Task: estimate the r2SCAN result for MgCa₂O₃ in P3̄m1.
Answer: net moment 0.00 μB/atom

Task: estimate the r2SCAN+U result for SnTiO₃ in I4/m.
Answer: net moment 0.00 μB/atom

Task: estimate the r2SCAN result for Zr4GaPb2N2 in P3m1.
Answer: net moment 0.00 μB/atom

Task: estimate the r2SCAN result for Ru3Ir2ZnSi4 in P4/mmm.
Answer: net moment 0.00 μB/atom